* ZrS<sub>2</sub> in I-42d, no. 122: PBEsol Hill-averaged shear modulus G<sub>H</sub> 4.89 GPa, VRH Young's modulus 12.21 GPa, single-crystal elastic constant C11 12.84 GPa, single-crystal elastic constant C12 1.06 GPa, single-crystal elastic constant C13 9.95 GPa
* InBPAs in Pmm2: PET-MAD-S 1.6 (machine-learned potential) Hill-averaged shear modulus G<sub>H</sub> 45.31 GPa, VRH Young's modulus 116.4 GPa, VRH Poisson's ratio 0.285, empirically estimated Vickers hardness 6.843 GPa, longitudinal acoustic velocity (polycrystalline average) 5.444 km/s, polycrystalline transverse sound velocity 2.987 km/s
* Al<sub>2</sub>Ga<sub>3</sub>InN<sub>6</sub> in Cm, no. 8: MACE-MPA-0 (machine-learned potential) Hill-averaged shear modulus G<sub>H</sub> 95.58 GPa, VRH Young's modulus 239.6 GPa, VRH Poisson's ratio 0.254, empirically estimated Vickers hardness 14.43 GPa, longitudinal acoustic velocity (polycrystalline average) 7.363 km/s, polycrystalline transverse sound velocity 4.231 km/s
* ZnCd<sub>2</sub>MgS<sub>4</sub> in P3m1, no. 156: PET-OMAD-S (machine-learned potential) Hill-averaged shear modulus G<sub>H</sub> 19.43 GPa, VRH Young's modulus 52.72 GPa, single-crystal elastic constant C11 86.65 GPa, single-crystal elastic constant C12 49.29 GPa, single-crystal elastic constant C13 43.30 GPa, single-crystal elastic constant C33 107.9 GPa